According to r2SCAN+D3(BJ), HfS2O6 (P-3m1) has a hole effective mass mh* harmonically averaged over directions of 1.771 mₑ and a median ħω of optical transitions of 9.250 eV.

At the HISS level, K2CuC2O6 (#43) (under 3 GPa) (remark: doubtful: the result may have an error that comes from the set-up or the analysis) shows a hole effective mass mh* harmonically averaged over directions of 3.869 mₑ.

According to WC, MgGeAs2 (I-42d) (at 1 GPa) has a hole effective mass mh* harmonically averaged over directions of 0.121 mₑ.

According to r2SCAN+D4, RbMg4Sb3 (P4/mmm) has a hole effective mass mh* harmonically averaged over directions of 0.555 mₑ.

At the r2SCAN+D3(BJ) level, stibnite diantimony trisulfide (#62) (+0.75% uniaxial deformation along [001]) shows a hole effective mass mh* harmonically averaged over directions of 0.611 mₑ, an E_strained − E_unstrained of 0.120 meV atom⁻¹ and a longitudinal stress in uniaxial tension (+) or compression (−) of 0.267 GPa.

According to DFT (LDA), SnGe5SeTe5 (#8) has a hole effective mass mh* harmonically averaged over directions of 0.302 mₑ.

At the rVV10 level, C2H5N11O2 (#2) (under 3 GPa) (remark: doubtful) shows a hole effective mass mh* harmonically averaged over directions of 8.461 mₑ.

According to DFT-PBEsol, InS (indium(II) sulfide) (#58) (uniaxial strain ∥ [100]: +3%, transverse dimensions constant) (remark: doubtful: it relaxed to a cell whose proportions differ from the given one's by over 8%) has a hole effective mass mh* harmonically averaged over directions of 0.374 mₑ, an E_strained − E_unstrained of 1.204 meV atom⁻¹ and a longitudinal stress in uniaxial tension (+) or compression (−) of 0.697 GPa.

According to OFR2, Sc3Al3WO12 (#146) has a hole effective mass mh* harmonically averaged over directions of 7.009 mₑ.

According to r2SCAN+D3(BJ), tellurite (tellurium(IV) oxide) (-1.5% (001) biaxial strain) has a hole effective mass mh* harmonically averaged over directions of 0.852 mₑ, an E_strained − E_unstrained of 2.053 meV atom⁻¹ and a direction-averaged in-plane stress σip (positive for tension) of -1.274 GPa.

According to BEEF-vdW, C6I6 (P21/c) has a hole effective mass mh* harmonically averaged over directions of 2.767 mₑ.

According to DFT-r2SCAN, Cd2Zn5Te7 (R3m) has a hole effective mass mh* harmonically averaged over directions of 0.261 mₑ.

At the DFT-PBEsol level, RbGaBr6 (#1) (remark: doubtful) shows a hole effective mass mh* harmonically averaged over directions of 2.641 mₑ.

At the r2SCAN+D3(BJ) level, Sb8Se5STe6 (#8) (+1.5% uniaxial deformation along [100]) shows a hole effective mass mh* harmonically averaged over directions of 0.423 mₑ, an E_strained − E_unstrained of 0.495 meV atom⁻¹ and a longitudinal stress in uniaxial tension (+) or compression (−) of 0.355 GPa.

According to DFT-r2SCAN, SrPbLa2CoTe2O12 (#146) (remark: doubtful) has a hole effective mass mh* harmonically averaged over directions of 7.755 mₑ.

At the GLLB-SC level, Ca2B2SiO7 (#113) (uniaxial strain ∥ [100]: +2%, transverse dimensions constant) (remark: doubtful) shows a hole effective mass mh* harmonically averaged over directions of 6.949 mₑ.

According to rVV10, C12H8AgN5O3 (#5) has a hole effective mass mh* harmonically averaged over directions of 3.625 mₑ.

At the DFT-r2SCAN level, CsNaBi2Ti4O12 (Amm2) (-1.5% biaxial strain in the (001) plane, other dimensions held) (remark: doubtful) shows a hole effective mass mh* harmonically averaged over directions of 1.468 mₑ.

At the DFT-PBEsol level, Cs2KZrOF5 (#107) (remark: doubtful) shows a hole effective mass mh* harmonically averaged over directions of 3.550 mₑ.

At the rev-vdW-DF2 level, SeO2Cl2 (#43) (remark: doubtful) shows a hole effective mass mh* harmonically averaged over directions of 3.226 mₑ.

According to DFT-PBEsol, AgAl2S3I (#8) (remark: doubtful) has a hole effective mass mh* harmonically averaged over directions of 1.028 mₑ.

According to DFT-r2SCAN, SrZnO2 (strontium zincate) (#166) (+1% (10-10) biaxial strain) has a hole effective mass mh* harmonically averaged over directions of 1.417 mₑ, an E_strained − E_unstrained of 1.539 meV atom⁻¹ and a direction-averaged in-plane stress σip (positive for tension) of 1.398 GPa.

According to rev-vdW-DF2, GaSBr (#38) (remark: doubtful) has a hole effective mass mh* harmonically averaged over directions of 0.707 mₑ.

At the rVV10 level, C14H18Br2N2Pd (P-1) (at 2 GPa) (remark: doubtful) shows a hole effective mass mh* harmonically averaged over directions of 4.023 mₑ.